compound & case & method & remark & result \\
\hline
the aqueous equilibrium [Fe(H2O)6]²⁺ + C6H5N3 ⇌ [Fe(C6H5N3)(H2O)5]²⁺ + H2O & ligand, in any protonation state: benzotriazole & LC-ωPBE-D3(BJ)/SMD//B3LYP-D4 with no outer waters & the same calculation in ωB97M-V/SMD missed its lab check; the method's mean absolute error on like measurements is 8.8 log units & log10 of the association constant at 25 °C 1.0 \\
formation of [Zn(C$_{2}$H$_{4}$NO$_{2}$)(H$_{2}$O)$_{4}$]⁺ from [Zn(H$_{2}$O)$_{6}$]²⁺ and C$_{2}$H$_{4}$NO$_{2}$⁻ with release of 2 H$_{2}$O in aqueous solution & ligand, in any protonation state: glycinate & ωB97M-V/SMD//B3LYP-D4 with no outer waters & this method missed its lab check; the method's mean absolute error on like measurements is 8.1 log units & log10 of the association constant at 25 °C 12.6; standard Gibbs energy of reaction (Δ$_{r}$G°) at 25 °C -72.2 kJ/mol \\
the aqueous equilibrium [Pt(H2O)4]²⁺ + C2O4²⁻ ⇌ [Pt(C2O4)(H2O)2] + 2 H2O & ligand, in any protonation state: oxalate & PBE0-D3(BJ)/SMD//B3LYP-D4 with no outer waters & the same calculation in ωB97M-V/SMD missed its lab check; the method's mean absolute error on like measurements is 8.8 log units & log10 of the association constant at 25 °C 25.1 \\
the aqueous equilibrium [Cu(H2O)6]²⁺ + CN⁻ ⇌ [Cu(CN)(H2O)4]⁺ + 2 H2O & ligand, in any protonation state: cyanide & LC-ωPBE-D3(BJ)/SMD//B3LYP-D4 with no outer waters & the same calculation in ωB97M-V/SMD missed its lab check; the method's mean absolute error on like measurements is 8.8 log units & log10 of the association constant at 25 °C 18.0 \\
the aqueous equilibrium [Ru(H2O)6]³⁺ + C2H3N3 ⇌ [Ru(C2H3N3)(H2O)5]³⁺ + H2O & ligand, in any protonation state: 1,2,3-triazole & PBE0-D3(BJ)/SMD//B3LYP-D4 with no outer waters & the same calculation in ωB97M-V/SMD missed its lab check; the method's mean absolute error on like measurements is 8.8 log units & log10 of the association constant at 25 °C 10.0 \\
formation of [Ru(C$_{5}$H$_{7}$O$_{2}$)(H$_{2}$O)$_{4}$]⁺ from [Ru(H$_{2}$O)$_{6}$]²⁺ and C$_{5}$H$_{7}$O$_{2}$⁻ with release of 2 H$_{2}$O in aqueous solution & ligand, in any protonation state: acetylacetonate & ωB97M-V/SMD//B3LYP-D4 with 12 explicit outer waters & this method missed its lab check; the method's mean absolute error on like measurements is 1.8 log units; a structure keeps a stray imaginary mode & log10 of the association constant at 25 °C 12.2; standard Gibbs energy of reaction (Δ$_{r}$G°) at 25 °C -69.7 kJ/mol \\
the aqueous equilibrium [Cr(H2O)6]³⁺ + H3SiO4⁻ ⇌ [Cr(H3SiO4)(H2O)5]²⁺ + H2O & ligand, in any protonation state: silicate & ωB97M-V/SMD//B3LYP-D4 with no outer waters & this method missed its lab check; the method's mean absolute error on like measurements is 8.1 log units & log10 of the association constant at 25 °C 20.2; standard Gibbs energy of reaction (Δ$_{r}$G°) at 25 °C -115.3 kJ/mol \\
aqueous-phase ligand exchange [Ce(HO$_{2}$)$_{2}$(H$_{2}$O)$_{5}$]²⁺ + HO$_{2}$⁻ → [Ce(HO$_{2}$)$_{3}$(H$_{2}$O)$_{4}$]⁺ + H$_{2}$O & ligand, in any protonation state: peroxide & r2SCAN-D4/SMD//B3LYP-D4 with no outer waters & the same calculation in ωB97M-V/SMD missed its lab check; the method's mean absolute error on like measurements is 8.8 log units & log10 of the association constant at 25 °C 21.9 \\
substitution of H$_{2}$O in [AuCl(H$_{2}$O)$_{3}$]²⁺ by Cl⁻ to give [AuCl$_{2}$(H$_{2}$O)$_{2}$]⁺ in water & - & PBE0-D3(BJ)/SMD//B3LYP-D4 with 12 explicit outer waters & the same calculation in ωB97M-V/SMD missed its lab check; the method's mean absolute error on like measurements is 2.2 log units & log10 of the association constant at 25 °C 6.4 \\
aqueous-phase ligand exchange [Zn(H$_{2}$O)$_{6}$]²⁺ + NCS⁻ → [Zn(NCS)(H$_{2}$O)$_{5}$]⁺ + H$_{2}$O & ligand, in any protonation state: thiocyanate & ωB97M-V/SMD//B3LYP-D4 with no outer waters & this method missed its lab check; the method's mean absolute error on like measurements is 8.1 log units & log10 of the association constant at 25 °C 5.1; standard Gibbs energy of reaction (Δ$_{r}$G°) at 25 °C -29.3 kJ/mol \\
the aqueous equilibrium [Cu(CN)2(H2O)2]⁻ + CN⁻ ⇌ [Cu(CN)3]²⁻ + 2 H2O & ligand, in any protonation state: cyanide & PBE0-D3(BJ)/SMD//B3LYP-D4 with 12 explicit outer waters & the same calculation in ωB97M-V/SMD missed its lab check; the method's mean absolute error on like measurements is 2.2 log units & log10 of the association constant at 25 °C 7.4 \\
the aqueous equilibrium [Au(H2O)4]³⁺ + C2O4²⁻ ⇌ [Au(C2O4)(H2O)2]⁺ + 2 H2O & ligand, in any protonation state: oxalate & PBE0-D3(BJ)/SMD//B3LYP-D4 with no outer waters & the same calculation in ωB97M-V/SMD missed its lab check; the method's mean absolute error on like measurements is 8.8 log units & log10 of the association constant at 25 °C 41.9 \\
the aqueous equilibrium [Ga(H2O)6]³⁺ + CH3O3S⁻ ⇌ [Ga(CH3O3S)(H2O)5]²⁺ + H2O & ligand, in any protonation state: methanesulfonate & DLPNO-CCSD(T)/CBS//B3LYP-D4 plus ωB97M-V/SMD solvation with no outer waters & the same calculation in ωB97M-V/SMD missed its lab check; the method's mean absolute error on like measurements is 9.5 log units & log10 of the association constant at 25 °C 5.4 \\
the aqueous equilibrium [Al(H2O)6]³⁺ + C3H5O3⁻ ⇌ [Al(C3H5O3)(H2O)4]²⁺ + 2 H2O & ligand, in any protonation state: L-lactate & ωB97M-V/SMD//B3LYP-D4 with 12 explicit outer waters & this method missed its lab check; the method's mean absolute error on like measurements is 1.8 log units & log10 of the association constant at 25 °C 5.8; standard Gibbs energy of reaction (Δ$_{r}$G°) at 25 °C -33.0 kJ/mol \\
aqueous-phase ligand exchange [Zn(H$_{2}$O)$_{6}$]²⁺ + CHN$_{4}$⁻ → [Zn(CHN$_{4}$)(H$_{2}$O)$_{5}$]⁺ + H$_{2}$O & ligand, in any protonation state: tetrazolate & PBE0-D3(BJ)/SMD//B3LYP-D4 with 12 explicit outer waters & the same calculation in ωB97M-V/SMD missed its lab check; the method's mean absolute error on like measurements is 2.2 log units & log10 of the association constant at 25 °C 4.9 \\
reaction [Co(H$_{2}$O)$_{6}$]³⁺ + Cl⁻ ⇌ [CoCl(H$_{2}$O)$_{5}$]²⁺ + H$_{2}$O in aqueous solution & - & ωB97M-V/SMD//B3LYP-D4 with 12 explicit outer waters plus a DLPNO-CCSD(T) correction found without them & the same calculation in ωB97M-V/SMD missed its lab check; the method's mean absolute error on like measurements is 2.3 log units; a large T1 diagnostic & log10 of the association constant at 25 °C 5.6 \\